Calculated properties

We ran r²SCAN on VTiRh$_6$ (P4/mmm, No. 123) and found that its heat of formation is -0.6 eV atom⁻¹.
We ran GGA-PBEsol on La$_2$Au$_2$S$_5$O (P1, No. 1) and found that its heat of formation is -1.2 eV atom⁻¹.
We ran r²SCAN on BaAgZnAl2 (Imm2) and found that its heat of formation is -0.2 eV atom⁻¹.
When ZrTa$_2$W$_3$ (P4/mmm, No. 123) is calculated with MS1, the heat of formation is 0.0 eV atom⁻¹.
We ran LDA on Mn3Ir (Pm-3m) (remark: doubtful) and found that its heat of formation is -0.1 eV atom⁻¹.
When Li$_2$NaZnF$_6$ (Fm$\bar{3}$m, No. 225) is calculated with r²SCAN, the heat of formation is -2.3 eV atom⁻¹.
When Y$_3$Sb$_2$Te (P$\bar{3}$m1, No. 164) is calculated with PET-OMat-S (machine-learned potential), the heat of formation is -1.3 eV atom⁻¹.
When W2IrPt (P4/mmm) is calculated with HSE (remark: doubtful: it includes the strain energy of another functional's geometry), the heat of formation is -0.3 eV atom⁻¹.
When RuMo5Al2 (P-4m2) is calculated with HSE (remark: doubtful: it includes the strain energy of another functional's geometry), the heat of formation is -0.2 eV atom⁻¹.
When TaVSn (Imma, No. 74) is calculated with LDA, the heat of formation is 0.2 eV atom⁻¹.
When CdAlB$_4$ (Immm, No. 71) is calculated with SevenNet-l3i5 (machine-learned potential), the heat of formation is 0.3 eV atom⁻¹.
We ran r²SCAN on Cd4HgZnS6 (P3m1) and found that its heat of formation is -0.7 eV atom⁻¹.
We ran r2SCAN+SOC on CsRbThSnS$_4$ (P2/m, No. 10) and found that its heat of formation is -1.6 eV atom⁻¹.
When In$_3$Al$_2$P$_4$Sb (R3m, No. 160) is calculated with PET-MAD-S 1.6 (machine-learned potential), the heat of formation is -0.4 eV atom⁻¹.
When HfZr$_3$V$_4$Sn$_4$ (Amm2, No. 38) is calculated with r²SCAN, the heat of formation is -0.3 eV atom⁻¹.
We ran MS-PBEl on ordered Ba$_{0.5}$Sr$_{0.5}$Si$_2$ (F$\bar{4}$3m, No. 216) and found that its heat of formation is -0.1 eV atom⁻¹.
When Fr2SeS2 (Cmc21) is calculated with rMS-RPBEl, the heat of formation is -0.8 eV atom⁻¹.
We ran LDA on AlBNSb (Pmm2, No. 25) (remark: doubtful: it includes the strain energy of another functional's geometry) and found that its heat of formation is -0.2 eV atom⁻¹.
We ran HSE on WPtNi (I4mm, No. 107) and found that its heat of formation is -0.1 eV atom⁻¹.
We ran r²SCAN on SrPb$_2$S$_3$ (P$\bar{3}$m1, No. 164) and found that its heat of formation is -1.3 eV atom⁻¹.
We ran HSE on LaTaNbAu$_2$ (I$\bar{4}$m2, No. 119) and found that its heat of formation is -0.1 eV atom⁻¹.
We ran r²SCAN on Cs2SnHgCl6 (R-3) and found that its heat of formation is -1.5 eV atom⁻¹.
We ran r2SCAN+SOC on CdAt$_2$ (R$\bar{3}$m, No. 166) (remark: doubtful: it includes the strain energy of another functional's geometry) and found that its heat of formation is -0.5 eV atom⁻¹.
We ran GGA-PBEsol on GaB$_2$As$_2$Sb (Imm2, No. 44) and found that its heat of formation is 0.2 eV atom⁻¹.
When BeHg$_4$Se$_5$ (I$\bar{4}$, No. 82) is calculated with LDA (remark: doubtful: it includes the strain energy of another functional's geometry), the heat of formation is -0.3 eV atom⁻¹.
We ran LDA on Ta2Co3Ru3 (Fmmm) and found that its heat of formation is -0.2 eV atom⁻¹.
We ran optB88-vdW on CsGeSbCl$_6$ (P312, No. 149) (remark: doubtful: it includes the strain energy of another functional's geometry) and found that its heat of formation is -1.3 eV atom⁻¹.
We ran GGA-PBEsol on In2Te3 (P21/m) and found that its heat of formation is -0.2 eV atom⁻¹. In the lab, In2Te3 (F-43m) shows a formation enthalpy of -47.4 kcal/mol (298 K, combustion calorimetry).
We ran r²SCAN on NaGaSe$_2$S (Cm, No. 8) and found that its heat of formation is -0.6 eV atom⁻¹.
When LiLa$_2$AuO$_2$Te$_2$ (P$\bar{4}$m2, No. 115) is calculated with revTPSS (remark: doubtful: it includes the strain energy of another functional's geometry), the heat of formation is -2.1 eV atom⁻¹.
When Ta$_6$NiPt (Pm$\bar{3}$, No. 200) is calculated with LAK (remark: doubtful: it includes the strain energy of another functional's geometry), the heat of formation is -0.2 eV atom⁻¹.
When HfPtPdAg (I$\bar{4}$m2, No. 119) is calculated with RPA@r2SCAN, the heat of formation is -0.7 eV atom⁻¹.